Calculated properties

## one Sb atom on free-standing monolayer 1T-HfS2 with two S vacancies, one in each face and as close as they can be, at the transition state for passing through
r2SCAN+rVV10 results
remark: the spin state depends on the k-mesh
Hirshfeld spin moment of Sb: 0.00 μ_B
total spin magnetic moment: 1 μ_B